r²SCAN+rVV10 gives trigonal In2HfF6 [P-3m1, #164] (remark: has imaginary modes; without LO-TO splitting) a top zone-centre optical mode of 626 cm⁻¹. r2SCAN predicts that orthorhombic Y(CN2)F [Cmcm, #63] (at a temperature of 600 K) has a lattice thermal conductivity along the a axis of 4.5 W m⁻¹ K⁻¹, a lattice thermal conductivity along the b axis of 2.6 W m⁻¹ K⁻¹ and a LTC along the c-axis of 3.3 W m⁻¹ K⁻¹. r2SCAN gives ilmenite-type ZnTiO3 [R-3, #148] (at a temperature of 300 K) a 50% quantile of the κL-weighted phonon frequency distribution of 72 cm⁻¹ and a 90% quantile of the κL-weighted phonon frequency distribution of 242 cm⁻¹. r²SCAN with spin–orbit coupling gives n-type conduction in monoclinic Bi3SbS6 [P21/m, #11] (remark: The undoped crystal's own electrons and holes change the coefficient by 10 μV/K or more up to 10¹⁸ per cm³ at 900 K, and the second set's often at heavier doping and lower temperature too. Those values hang on the gap, and on giving electrons and holes the same relaxation time. r2SCAN usually makes a gap too narrow. HSE06 gives these bands a gap of 1.19 eV) an absolute Seebeck coefficient S(T = 900 K) at doping level N = 1e+18 cm⁻³ of -443 μV/K, an absolute Seebeck coefficient S(T = 900 K) at doping level N = 1e+19 cm⁻³ of -395 μV/K, an absolute Seebeck coefficient S(T = 900 K) at doping level N = 1e+20 cm⁻³ of -207 μV/K and an absolute Seebeck coefficient S(T = 900 K) at doping level N = 1e+21 cm⁻³ of -65 μV/K.